Compound  Symmetry  Case  Method  Theoretical band gap [eV]
MgAg2  Immm  -  DFT (LDA)  0.0
ordered Hf$_{0.75}$Ti$_{0.25}$O$_{2}$  Pmm2  -  DFT (LDA)  2.7
ordered TiW$_{0.5}$Mo$_{0.5}$Si$_{2}$  Pmm2  -  DFT-PBE  0.0
Li$_{2}$BiSbO$_{4}$  Pmma  -  DFT-HSE06  1.0
TiGe$_{2}$O$_{6}$  C222  -  PBE0  6.5
Ti$_{3}$Mo$_{3}$Si$_{5}$  Cm  -  AM05  0.0
In$_{3}$Ga$_{2}$Al$_{2}$As$_{7}$  R3m  -  DFT (LDA)  0.0
ordered Hf$_{0.5}$Zr$_{0.5}$O$_{2}$  Pc  with the lattice vectors of HfTiO$_{4}$  DFT-PBE  4.4
ZrSe2  -  sheet  DFT-HSE06  1.0
yttrium orthoaluminate (YAlO$_{3}$)  I4/mcm  under 16 GPa pressure  DFT-PBEsol  3.6
SnGeSi6  P-42m  -  PBE0@PBE  1.3
Ag$_{3}$CuAu$_{8}$  C222  -  PBE+D3(BJ)  0.0